Computed values

- W3Ta2NbAl2 [Pm]: DFT (LDA) density of electronic states g(E) within roughly 0.2 eV on either side of the Fermi level 0.919 states/eV per atom
- B19 MoRh [No. 51], +2.4% uniaxial deformation along [100], cell otherwise fixed: LAK density of electronic states g(E) within roughly 0.2 eV on either side of the Fermi level 0.786 states/eV per atom, mean Fermi velocity ⟨vF⟩ 5.275 10⁵ m/s
- AsS2 [P-3m1]: r2SCAN+D3(BJ) density of electronic states g(E) within roughly 0.2 eV on either side of the Fermi level 0.432 states/eV per atom, mean Fermi velocity ⟨vF⟩ 5.066 10⁵ m/s, ΔE (vs. C2/m phase) 86.45 meV atom⁻¹
- VNbMoRu3 [P4mm]: DFT-PBEsol density of electronic states g(E) within roughly 0.2 eV on either side of the Fermi level 0.999 states/eV per atom
- Sc4P3S [Cmmm], +1.6% biaxial strain in the (100) plane, other dimensions held: DFT (LDA) density of electronic states g(E) within roughly 0.2 eV on either side of the Fermi level 0.219 states/eV per atom, elastic strain energy 7.322 meV atom⁻¹, direction-averaged in-plane stress σip (positive for tension) 4.044 GPa
- tetragonal SrPd2SnP [No. 107], +2.4% (001) biaxial strain, out-of-plane dimension fixed: DFT (LDA) density of electronic states g(E) within roughly 0.2 eV on either side of the Fermi level 0.458 states/eV per atom
- Ta5Mo2 [C2/m]: r2SCAN+rVV10 density of electronic states g(E) within roughly 0.2 eV on either side of the Fermi level 0.839 states/eV per atom
- H2V2O5 [C2/m], +1.2% biaxial strain in the (001) plane: DFT-PBEsol density of electronic states g(E) within roughly 0.2 eV on either side of the Fermi level 0.308 states/eV per atom, spin polarization ratio near the Fermi energy 97.27 %, maximum site-projected spin moment 1.004 μB, elastic strain energy 2.039 meV atom⁻¹, direction-averaged in-plane stress σip (positive for tension) 3.486 GPa
- rhombohedral Sb2Ga2Se3Te3 [No. 160]: vdW-DF2 density of electronic states g(E) within roughly 0.2 eV on either side of the Fermi level 0.165 states/eV per atom
- tetragonal MgSc2Rh [No. 123]: DFT-r2SCAN density of electronic states g(E) within roughly 0.2 eV on either side of the Fermi level 0.697 states/eV per atom, G_VRH 29.74 GPa, Young's modulus (Voigt–Reuss–Hill average) 78.31 GPa, stiffness matrix element C11 115.7 GPa, stiffness matrix element C12 71.06 GPa, stiffness matrix element C13 60.15 GPa
- cubic RuCoPtAl [No. 216]: DFT-HSE06 density of electronic states g(E) within roughly 0.2 eV on either side of the Fermi level 0.380 states/eV per atom, spin polarization ratio near the Fermi energy -26.78 %, maximum site-projected spin moment 1.906 μB
- cubic UPd4Al [No. 216]: DFT-HSE06 (remark: doubtful: a missing or small moment may come from starting with too little spin, or none) density of electronic states g(E) within roughly 0.2 eV on either side of the Fermi level 0.662 states/eV per atom